Calculated properties

PET-OMat-S (machine-learned potential) predicts that Pb4BiSbBr2 (space group P2/m) (remark: without LO-TO splitting) has a highest zone-center phonon frequency of 109 cm⁻¹.
r2SCAN+D3(BJ) predicts that Nb2SnVS8 (space group No. 25) has a density of states within about 0.4 eV of the Fermi level of 0.316 states/eV per atom and a largest spin moment on one atom of 1.351 μB.